Computed values

CuMnTeO6 (space group Pc) | r²SCAN+U | copper 3d occupation number per atom: 9.1 | band center ε_3d − E_VBM of occupied Cu states: -3.90 eV | manganese 3d occupation number per atom: 4.8 | band center ε_3d − E_VBM of occupied Mn states: -4.75 eV | tellurium 5s occupation number per atom: 0.7 | band center ε_5s − E_VBM of occupied Te states: -10.74 eV
Rh3Bi14 (space group No. 70) | r²SCAN+rVV10 | rhodium 4d occupation number per atom: 8.5 | occupied Rh 4d band center relative to the Fermi level: -2.57 eV | bismuth 6s occupation number per atom: 1.9 | occupied Bi 6s band center relative to the Fermi level: -10.93 eV | bismuth 6p occupation number per atom: 3.0 | occupied Bi 6p band center relative to the Fermi level: -3.02 eV
ScHfNi4Ga2 (space group No. 187) | DFT-r2SCAN | gallium 4s occupation number per atom: 1.2 | occupied Ga 4s band center relative to the Fermi level: -7.19 eV | gallium 4p occupation number per atom: 2.6 | occupied Ga 4p band center relative to the Fermi level: -3.19 eV
LaPd2GeP (space group No. 107) | DFT-r2SCAN | germanium 4s occupation number per atom: 1.3 | occupied Ge 4s band center relative to the Fermi level: -9.01 eV | germanium 4p occupation number per atom: 2.8 | occupied Ge 4p band center relative to the Fermi level: -3.49 eV | phosphorus 3p occupation number per atom: 3.6 | occupied P 3p band center relative to the Fermi level: -4.10 eV
Ba2Ir4GaGe4 (space group Cmcm) | DFT-r2SCAN | barium 5p occupation number per atom: 6.0 | occupied Ba 5p band center relative to the Fermi level: -13.33 eV | iridium 5d occupation number per atom: 8.1 | occupied Ir 5d band center relative to the Fermi level: -2.85 eV | gallium 4s occupation number per atom: 1.3 | occupied Ga 4s band center relative to the Fermi level: -6.10 eV
Fr2VSe2S (space group No. 12) | r²SCAN+rVV10 | vanadium 3d occupation number per atom: 3.8 | band center ε_3d − E_VBM of occupied V states: -2.31 eV | selenium 4p occupation number per atom: 4.9 | band center ε_4p − E_VBM of occupied Se states: -2.06 eV | sulfur 3p occupation number per atom: 4.7 | band center ε_3p − E_VBM of occupied S states: -3.27 eV
Zr3C2 (space group Fddd) | DFT-r2SCAN | zirconium 4d occupation number per atom: 2.8 | carbon 2p occupation number per atom: 3.3 | occupied C 2p band center relative to the Fermi level: -2.97 eV
LiAsTe2 (space group No. 9) | r²SCAN+rVV10 | tellurium 5p occupation number per atom: 4.4 | band center ε_5p − E_VBM of occupied Te states: -2.19 eV
Pd14CuSb (space group No. 38) | DFT-r2SCAN | palladium 4d occupation number per atom: 9.3 | occupied Pd 4d band center relative to the Fermi level: -2.52 eV | copper 3d occupation number per atom: 9.8 | occupied Cu 3d band center relative to the Fermi level: -2.23 eV | antimony 5s occupation number per atom: 1.5 | occupied Sb 5s band center relative to the Fermi level: -10.38 eV
HfCd (space group No. 129) | DFT-r2SCAN | hafnium 5d occupation number per atom: 3.2 | occupied Hf 5d band center relative to the Fermi level: -1.77 eV | cadmium 4d occupation number per atom: 10 | occupied Cd 4d band center relative to the Fermi level: -9.21 eV
La2FeCuC (space group No. 123) | DFT-r2SCAN | lanthanum 5d occupation number per atom: 2.2 | occupied La 5d band center relative to the Fermi level: -2.01 eV | lanthanum 4f occupation number per atom: 0.2 | occupied La 4f band center relative to the Fermi level: -1.71 eV | iron 3d occupation number per atom: 6.6 | occupied Fe 3d band center relative to the Fermi level: -2.23 eV
Sr3Pt3Zn (space group No. 63) | DFT-r2SCAN | platinum 5d occupation number per atom: 9.4 | occupied Pt 5d band center relative to the Fermi level: -2.99 eV | zinc 3d occupation number per atom: 10 | occupied Zn 3d band center relative to the Fermi level: -7.34 eV